DFT results

Formula & Space group & Case & Functional & Remark & Work function Φ [eV] \\
\hline
Sc6RhAs2 & P-62m & (10-10) surface, 12.7 Å film & r²SCAN & - & 2.95 \\
V-Mn compound V3Mn & Fm-3m & (110)-oriented surface, 6.1-Å-thick slab & r²SCAN & - & 4.82 \\
hafnium titanium germanide HfTiGe & I4/mmm & (001)-oriented surface, 7.4-Å-thick slab & r²SCAN & - & 3.25 \\
CV2 & Pbcn & (110) surface, 7.1 Å film & HSEsol & - & 2.91 \\
Ti-V-Cr compound TiV2Cr & P4/mmm & (110)-oriented surface, 4.1-Å-thick slab & r²SCAN+rVV10 & - & 4.58 \\
calcium platinum silicide CaPtSi & P21/c & (010)-oriented surface, 8.6-Å-thick slab & MS1 & - & 3.43 \\
Ag2AsMn2S6(110) surface & C2/m & 5.1-Å-thick slab & DFT-LDA & not the ground state & 5.26 \\
Zr2W2C3 & R-3m & (11-20) surface, 6.3 Å film & GGA-PBEsol & - & 3.53 \\
Y-Sc-Cu compound YScCu2 & P4/mmm & (110)-oriented surface, 7.0-Å-thick slab & HSE & - & 3.25 \\
tungsten indium oxide WInO4 & P21/c & (001)-oriented surface, 8.0-Å-thick slab & HSE & - & 6.31 \\
La-Pd-Au compound La2Pd2Au3 & C2/m & (001)-oriented surface, 20.1-Å-thick slab & HSEsol & - & 4.37 \\
W-Pt-Ni compound W2Pt4Ni3 & C2/m & (100)-oriented surface, 8.1-Å-thick slab & r²SCAN & - & 4.28 \\
Y3Ag8 & - & (001) film, about 11 Å thick ({210} on the underlying cubic axes), with Cu for the outermost Ag & GGA-PBEsol & - & 3.64 \\
Pt-Au-Ag compound Pt2Au3Ag2 & C2/m & (001)-oriented surface, 17.0-Å-thick slab & GGA-PBEsol & - & 4.96 \\
Au6Bi2Ge(0001) surface & P-3m1 & 12.3-Å-thick slab & HSE & - & 4.46 \\
Mo2ReSSe5 & Cm & nanosheet, number of layers: 1 & HISS & doubtful & 4.38 \\
Nb-Cr-Mn compound Nb5CrMn4 & P4/mmm & (110)-oriented surface, 8.6-Å-thick slab & GGA-PBEsol & - & 4.57 \\
Bi2S2Se & - & As(Se) center in a sheet, 1 in every 7 substituted & PBEsol+D3(BJ) & - & 6.21 \\
Ag2CaGeSi(100) surface & I4mm & 8.5-Å-thick slab & HSE & - & 3.89 \\
Ag-Cu compound Ag3Cu2 & I4/mmm & (110)-oriented surface, 4.0-Å-thick slab & GGA-PBEsol & - & 4.64 \\
La-Ni-Cu compound LaNiCu2 & P-1 & (001)-oriented surface, 12.0-Å-thick slab & r²SCAN+rVV10 & - & 4.04 \\
PtSbTe(001) surface & P213 & 9.8-Å-thick slab & HSE & - & 4.66 \\
barium platinum aluminum phosphide Ba2Pt6AlP & R-3m & (11-20)-oriented surface, 6.5-Å-thick slab & WC & - & 4.17 \\
quaternary Heusler CoCrFeGe(110) surface & - & 8.0-Å-thick slab & BEEF-vdW & doubtful & 4.77 \\
Hf6CuZn5 & Immm & (001) surface, 20.7 Å film & r²SCAN & - & 4.40 \\
Sc-Hf-Zn compound ScHf2Zn9 & - & (100)-oriented slab, ≈8-Å-thick layer with the outermost Zn substituted by Ag, indices in the ordered crystal's lattice basis & GGA-PBEsol & - & 4.29 \\
Y-Ag-In compound YAg2In & - & (110)-oriented slab, thickness ≈ 10 Å, Au substituted for the outermost Ag & rev-vdW-DF2 & - & 3.98 \\
SrAu5Ga & I-4m2 & (100) surface, 7.1 Å film & DFT-LDA & - & 4.75 \\
NbW3S8 & Pm & sheet, 2 layers & rVV10 & - & 5.90 \\
Mn-Co-Ga compound MnCoGa & I4mm & (110)-oriented surface, 8.3-Å-thick slab & r²SCAN & - & 4.62 \\
V-W compound VW3 & Fm-3m & (110)-oriented surface, 8.8-Å-thick slab & DFT-LDA & - & 4.63 \\
Ti-Pd compound Ti5Pd3 & P4/mmm & (110)-oriented surface, 10.2-Å-thick slab & N12 & - & 3.70 \\